Relaxed structures from a DFT study of the aqueous equilibrium [Cr(HSO4)(H2O)5]²⁺ ⇌ [Cr(SO4)(H2O)5]⁺ + H⁺; ligand, in any protonation state: sulfate

They can include metastable forms and fragments. Learned potentials proposed many of the starting structures.

A dissolved species (1 Cr, 11 H, 9 O and 1 S atoms, charge +2, quartet), relaxed in B3LYP-D4 in a continuum of water:
22
pbc="F F F"
Cr 0.152 0.212 -0.487
O -0.851 0.921 1.04
S -1.641 0.217 2.115
O -0.55 -0.436 3.061
O -2.329 1.158 2.944
O -2.425 -0.852 1.525
O 0.884 -1.26 0.685
O -1.396 -0.937 -0.974
O -0.604 1.662 -1.639
O 1.671 1.413 -0.003
O 1.169 -0.499 -2.054
H 0.7 -2.177 0.405
H 2.565 1.165 -0.299
H -1.209 -1.767 -1.447
H 0.007 2.349 -1.961
H 1.982 -1.009 -1.886
H 1.364 0.117 -2.784
H 1.837 -1.214 0.891
H -1.153 1.388 -2.396
H -1.974 -1.148 -0.2
H 1.742 1.704 0.924
H 0.058 -1.007 2.54

A dissolved species (1 Cr, 11 H, 9 O and 1 S atoms, charge +2, quartet), relaxed in B3LYP-D4 in a continuum of water:
22
pbc="F F F"
Cr -0.321 0.035 0.468
O 1.614 0.168 0.2
S 2.417 0.415 -1.053
O 1.77 1.441 -1.851
O 3.803 0.592 -0.748
O 2.351 -0.949 -1.858
O -2.283 -0.165 0.8
O -0.588 1.719 -0.551
O -0.144 1.093 2.154
O -0.483 -1.027 -1.242
O -0.01 -1.633 1.523
H -0.74 -1.963 -1.147
H 0.803 -2.139 1.342
H -2.718 0.506 1.358
H -1.437 1.834 -1.017
H -0.538 1.984 2.166
H -1.046 -0.651 -1.944
H -0.401 0.655 2.985
H 0.139 1.885 -1.201
H -2.864 -0.32 0.034
H -0.74 -2.273 1.6
H 1.416 -1.211 -2.016

A dissolved species (1 Cr, 11 H, 9 O and 1 S atoms, charge +2, quartet), relaxed in B3LYP-D4 in a continuum of water:
22
pbc="F F F"
Cr -0.023 0.147 -0.58
O -1.011 -0.682 0.898
S -0.581 -1.496 2.088
O 0.288 -0.472 2.96
O 0.381 -2.5 1.702
O -1.721 -1.901 2.853
O 1.218 1.106 0.671
O -1.187 -0.822 -1.893
O 0.952 1.014 -2.095
O 1.227 -1.405 -0.662
O -1.359 1.634 -0.558
H -0.277 0.172 3.435
H 1.226 0.791 1.598
H 1.123 2.075 0.71
H -0.748 -1.408 -2.535
H -1.85 -0.302 -2.382
H 1.432 1.846 -1.931
H 0.479 1.118 -2.94
H 2.169 -1.203 -0.805
H 1.169 -2.018 0.11
H -1.816 1.813 0.285
H -1.091 2.494 -0.927

A dissolved species with 12 outer waters (1 Cr, 35 H, 21 O and 1 S atoms, charge +2, quartet), relaxed in B3LYP-D4 in a continuum of water:
58
pbc="F F F"
Cr 0.745 -0.716 0.278
O 2.263 -1.878 -0.277
S 3.003 -2.062 -1.568
O 3.123 -0.79 -2.271
O 4.237 -2.765 -1.318
O 2.095 -2.998 -2.425
O -0.712 0.459 0.956
O 1.593 0.828 -0.666
O 1.762 -0.34 1.947
O -0.328 -1.183 -1.336
O -0.028 -2.341 1.157
H -1.297 -1.356 -1.176
H -0.003 -3.131 0.54
H -0.457 1.24 1.532
H 0.944 1.452 -1.125
H 2.137 0.586 2.031
H -0.275 -0.639 -2.169
H 1.221 -0.514 2.777
H 2.214 0.502 -1.357
H -1.378 0.8 0.293
H -0.96 -2.226 1.476
H 1.681 -2.526 -3.294
O -0.145 2.312 -1.924
H -1.035 2.125 -1.556
H -0.041 3.294 -1.989
O -2.512 1.283 -0.829
H -3.245 1.794 -0.454
H -2.867 0.381 -1
O -0.109 2.53 2.487
H -0.601 3.34 2.282
H -0.328 2.303 3.425
O 1.191 -1.921 -4.47
H 0.699 -1.097 -4.228
H 0.543 -2.498 -4.906
O 0.275 4.992 -2.156
H -0.492 5.506 -2.455
H 0.54 5.413 -1.323
O -0.575 1.63 5.021
H -1.478 1.683 5.376
H -0.008 1.996 5.719
O 0.255 -0.847 4.057
H -0.53 -1.279 3.684
H -0.077 -0.002 4.438
O 0.22 -4.342 -0.579
H 0.771 -3.96 -1.289
H -0.61 -4.591 -1.014
O 2.596 2.162 2.26
H 2.954 2.528 1.437
H 1.669 2.496 2.311
O -2.932 -1.441 -0.844
H -2.987 -1.632 0.12
H -3.495 -2.091 -1.292
O -0.255 0.224 -3.619
H -0.135 1.109 -3.193
H -1.134 0.248 -4.029
O -2.497 -1.588 1.878
H -3.013 -1.798 2.672
H -2.194 -0.666 1.975
